Task: estimate the EAM (force field) result for CoPt4Ni8 [C2/m].
Answer: Hill shear modulus 61.63 GPa, Young's modulus E in the Hill approximation 168.0 GPa, Hill-averaged Poisson ratio 0.363, polycrystalline longitudinal elastic wave velocity v_l 4.492 km/s, transverse wave speed c_T in a polycrystalline solid 2.082 km/s and Debye temperature derived from elastic moduli 307.0 K

Q: What does HSE06 give for LiBSe2 [I-42d, #122]?
A: The calculated min. direct gap is 2.842 eV and the hole effective mass (harmonic mean over directions) is 0.373 m₀.

Q: What does SevenNet-0 (machine-learned potential) give for the Mg-Mn-Ru compound MgMnRu2 [R-3m, #166] ((0001) biaxial strain, ε = -1.5%)?
A: The strain energy E_s is -2.419 meV/atom and the mean in-plane stress (negative in compression) is -0.013 GPa.

Task: estimate the rMS-RPBEl result for the Zr-Ir-Ru compound Zr2IrRu3 [R-3m, #166] ((0001) biaxial strain, ε = +0.75%) (remark: doubtful: the average over energy may be far from the value at the Fermi level itself, and can even change the other way).
Answer: density of states within about 0.2 eV of the Fermi energy 1.130 states/eV per atom

Q: What does rev-vdW-DF2 give for YOBr [P4/nmm, #129]?
A: The conduction-band effective mass is 0.68 m₀.

Task: estimate the optB86b-vdW result for the yttrium ruthenium tin germanide Y3RuSn3Ge2 [P-62m, #189].
Answer: density of states within about 0.2 eV of the Fermi energy 0.548 states/eV per atom

Q: What does SevenNet-l3i5 (machine-learned potential) give for AuSbO2 [C2/m, #12]?
A: The enthalpy of formation is -0.72 eV/atom.

Q: What does rev-vdW-DF2 give for In3B3N4P2 [Amm2]?
A: The enthalpy of formation is 0.03 eV/atom.

Q: What does r²SCAN+SOC give for InAl2P2Bi [Imm2] (on the lattice of InAl2P2Sb)?
A: The calculated band gap is 0.17 eV.

Task: estimate the HSE06 result for HgPbSSe [P2/m, #10] (at 4.5 GPa).
Answer: calculated band gap 0.00 eV

Task: estimate the PBEsol result for the strontium aluminum zirconium oxide SrAl2ZrO6 [R32, #155] (lattice fixed to that of BaAl2ZrO6).
Answer: calculated min. direct gap 3.515 eV

Task: estimate the GFN1-xTB (tight binding) result for Mo4S7Te [P3m1] (remark: doubtful: it relaxed to a cell whose proportions differ from the given one's by over 8%).
Answer: elastic stiffness coefficient c33 98.27 GPa, elastic stiffness coefficient c44 8.73 GPa and Hill-averaged Poisson ratio 0.288

Task: estimate the r²SCAN result for the magnesium tin hydride MgSnH6 [R-3, #148].
Answer: conduction-band effective mass 0.29 m₀

Q: What does SevenNet-l3i5 (machine-learned potential) give for CeSeF [P4/nmm, #129]?
A: The enthalpy of formation is -2.81 eV/atom.

Task: estimate the HSE06 result for LaAlTeSe [Pm, #6] (under uniaxial strain of -2.25% in the [010] direction).
Answer: calculated min. direct gap 1.190 eV, strain energy E_s 3.263 meV/atom and uniaxial stress σ (positive in tension) -1.715 GPa

Q: What does r²SCAN+rVV10 give for Sn6H18F2N2Pd [C2/m] (remark: doubtful)?
A: The hole effective mass (harmonic mean over directions) is 6.995 m₀.